Calculated properties

Ru transport along the Σ9 (114)[1-10] symmetric tilt GB in bcc Mo; RPBE (remark: the same calculation in r2SCAN missed its lab check); energy of the substitutional Ru above the most stable state of Ru there 0.00 eV; energy of the pair of substitutional Ru and a vacancy on Mo sites above the most stable state of Ru there 1.48 eV; energy of the Ru interstitial or interstitialcy above the most stable state of Ru there 0.85 eV